Mg2AgZn2 (C2/c) | r²SCAN | interband contribution to ε2 at 0.5 eV: 87 | interband contribution to ε2 at 0.75 eV: 57 | interband contribution to ε2 at 1 eV: 50 | interband contribution to ε2 at 1.25 eV: 41 | interband contribution to ε2 at 1.5 eV: 35 | interband contribution to ε2 at 2 eV: 24